Simulation summary

At the r²SCAN level, Li3Ag2NpS6 (C2/m) shows a ρλ product along the least favorable axis of 299 ×10⁻¹⁶ Ω m². According to r2SCAN+rVV10, the Hf-In-Bi compound HfInBi2 (R-3m, #166) has a ρλ product along the least favorable axis of 251 ×10⁻¹⁶ Ω m². According to r²SCAN, the Ca-Mg-Cu compound CaMg2Cu4 (I4/mmm, #139) has a ρλ product along the least favorable axis of 14.5 ×10⁻¹⁶ Ω m². At the r²SCAN level, the La-Mg-Ag compound La4MgAg5 (P4/mmm, #123) shows a ρλ product along the least favorable axis of 19.2 ×10⁻¹⁶ Ω m². At the r²SCAN level, the Ca-Zn compound CaZn12 (I4/mmm, #139) shows a ρλ product along the least favorable axis of 16.0 ×10⁻¹⁶ Ω m². At the r²SCAN level, the La-Ag-Sn compound La8AgSn2 (C2/m, #12) shows a ρλ product along the least favorable axis of 45.7 ×10⁻¹⁶ Ω m². According to r²SCAN, Fe3Ni4Al (I4/mmm) has a ρλ product along the least favorable axis of 9.80 ×10⁻¹⁶ Ω m² and a transport spin polarization of 61 %. At the r²SCAN level, the Ni-Cu-Zn compound Ni2CuZn5 (I4/mmm, #139) shows a ρλ product along the least favorable axis of 8.13 ×10⁻¹⁶ Ω m². According to r²SCAN, the Y-Pt-In compound YPtIn5 (P4/mmm, #123) has a ρλ product along the least favorable axis of 24.6 ×10⁻¹⁶ Ω m². According to r²SCAN, the V-W-Al compound V6WAl2 (P-31m, #162) has a ρλ product along the least favorable axis of 18.0 ×10⁻¹⁶ Ω m². According to r²SCAN, the Ba-Fe-Al compound BaFe2Al3 (Cmcm, #63) has a ρλ product along the least favorable axis of 51.0 ×10⁻¹⁶ Ω m². At the r²SCAN level, the Sr-Al-Sn compound Sr4AlSn8 (Pmm2, #25) shows a ρλ product along the least favorable axis of 133 ×10⁻¹⁶ Ω m².